Simulation summary

At the HSE03 level, tetragonal Hf5C4N(1 0 0) in I4/m, tetragonal (10.9 Å film) shows a calculated band gap Eg of 0.00 eV. According to r2SCAN+rVV10, monoclinic Sc6AsS5(0 1 0) in C2/m, monoclinic (16.5 Å film) has a calculated band gap Eg of 0.00 eV. According to SCAN+rVV10, a neutral Sr vacancy (next to 6 Au and 6 Ga) in Sr3Mg2Au4Ga2 in P-3m1 (44-atom cell) has a density of states N(E) averaged over approximately EF ± 0.4 eV of 0.483 states/eV per atom. According to HISS+SOC, orthorhombic SrAg2GeS4(0 0 1) in I222, orthorhombic (3.8 Å film) has an EA of 3.19 eV. According to mBEEF, a (110) slab of MgNi2Ga (about 8 Å thick, with Al for the outermost Ga) has a work function of 4.46 eV. At the HSE06 hybrid DFT level, a Ge-for-Cr substitution (GeCr) in cubic CrIr3 in Pm-3m, cubic (1 in 8) (remark: doubtful) shows a total magnetization of the cell of 9.616 Bohr magnetons. According to HSE06 hybrid DFT, the (11-20) surface of KHoS2 in R-3m (8.0 Å film) (remark: not the ground state) has a magnetization M of 1.00 Bohr magnetons per atom. According to DFT (PBEsol), monoclinic PtIBrCl in C2, monoclinic has an effective mass of electrons of 0.54 m_0. At the BEEF-vdW level, rhombohedral Ti3W4(0001) in R-3m, rhombohedral (6.3 Å film) shows a work function of 4.52 eV. At the HSE06 hybrid DFT level, monoclinic K2CdSbH(0 1 0) in P21/m, monoclinic (9.6 Å film) shows a calculated min. direct gap of 1.971 eV. According to SOGGA, a Cu-for-Au substitution (CuAu) (next to 10 Au and 2 Sn) in rhombohedral Au5Sn in R32, rhombohedral (1 in 20) (remark: doubtful: it includes the strain energy of another functional's geometry) has a substitutional energy of 0.06 eV. According to r2SCAN+rVV10, a Pt-for-Bi substitution (PtBi) in rhombohedral BiFeO3 (1 in 8) has a calculated E_gap (HOMO-LUMO) of 0.000 eV. According to HSE06 hybrid DFT, tetragonal TiMoCu in P4/nmm, tetragonal has a calculated band gap Eg of 0.00 eV. According to r2SCAN+SOC, rhombohedral BaSrPtSi in R3m, rhombohedral has a density of states N(E) averaged over approximately EF ± 0.2 eV of 0.793 states/eV per atom and a mean Fermi velocity ⟨vF⟩ of 2.857 10⁵ m/s. At the rev-vdW-DF2 level, a Ge-for-As substitution (GeAs) (site 2 of 4) in monoclinic BaIn2As2 in P2/m, monoclinic (1 in 16) (remark: doubtful: it includes the strain energy of another functional's geometry) shows a substitutional energy of 1.07 eV. At the AM05 level, a neutral Mg vacancy in MgTiPd in P4/nmm (54-atom cell) shows a density of states N(E) averaged over approximately EF ± 0.4 eV of 0.598 states/eV per atom. At the DFT (PBEsol) level, rhombohedral Ca3NiMnO6 in R-3c, rhombohedral (remark: not the ground state) shows a magnetization M of 0.45 Bohr magnetons per atom. At the MACE-MPA-0 (machine-learned potential) level, hexagonal Zn3Se2Te(10-10) in P63mc, hexagonal (3.5 Å film) shows a surface energy γ of 0.18 J m⁻². At the r2SCAN meta-GGA level, rhombohedral Mn2FeCo(11-20) in R3m, rhombohedral (6.1 Å film) shows a density of states N(E) averaged over approximately EF ± 0.2 eV of 0.600 states/eV per atom, a spin polarization near the Fermi level of -49.64 % and a largest local spin magnetic moment μ_spin of 4.157 Bohr magnetons. According to r2SCAN meta-GGA, tetragonal HfRuPtSi2(1 0 0) in I-4m2, tetragonal (7.9 Å film) has a work function of 4.73 eV. According to r2SCAN meta-GGA, a neutral Mg vacancy in Mg2In3MnS8 in R-3m (28-atom cell, from the pure elements) has a defect formation energy of 4.41 eV. At the optB86b-vdW level, monoclinic Bi4TeSe5 in Cm, monoclinic shows a formation energy per atom of -0.35 eV/atom. According to DFT-LDA, an isolated sheet of orthorhombic LaAt3 in Cmcm, orthorhombic (2 layers) has a calculated band gap Eg of 1.45 eV. At the SCAN+rVV10 level, a Si-for-N substitution (SiN) (next to 4 In) in tetragonal In4GaN5 in I-4, tetragonal (1 in 15) shows a total magnetization of the cell of 1.074 Bohr magnetons and a largest local spin magnetic moment μ_spin of 0.165 Bohr magnetons. According to DFT (PBEsol), monoclinic Al3Ga5As7Sb in Pm, monoclinic has a formation energy per atom of -0.30 eV/atom. According to HSE06 hybrid DFT, the (111) surface of Pd3Cu in Pm-3m (11.0 Å film) (remark: doubtful: it includes the strain energy of another functional's geometry) has a surface energy γ of 1.32 J m⁻². At the DFT (PBEsol) level, a (010) slab of Cs4RuO4 (about 13 Å thick (on the ordered crystal's own axes), with S for the outermost O) (remark: doubtful: the cells may differ in a second way, such as a distortion that only some of them made, so their differences needn't come from the stated change) shows a largest local spin magnetic moment μ_spin of 1.179 Bohr magnetons. According to DFT (PBEsol), cubic MoCr(1 1 0) in Pm-3m, cubic (10.5 Å film) has a work function of 4.69 eV. According to PBEsol+SOC, Rb2RuCl4Br2 in I4/mmm has a density of states N(E) averaged over approximately EF ± 0.4 eV of 0.444 states/eV per atom, a largest local spin magnetic moment μ_spin of 1.364 Bohr magnetons and a largest absolute orbital contribution to an atom's magnetic moment of 0.205 Bohr magnetons. According to r2SCAN+D3(BJ), substitutional Te (TeI) (site 3 of 4) in monoclinic I in C2, monoclinic (1 in 24) has a substitutional energy of 0.70 eV. According to HSE06 hybrid DFT, trigonal Fe6Co5Ni in P-3m1, trigonal has a density of states N(E) averaged over approximately EF ± 0.4 eV of 0.316 states/eV per atom, a spin polarization near the Fermi level of -34.66 % and a largest local spin magnetic moment μ_spin of 3.416 Bohr magnetons. At the HSE12s level, an isolated sheet of rhombohedral Y2GeCl2 in R-3m, rhombohedral (3 layers) shows a calculated band gap Eg of 0.47 eV.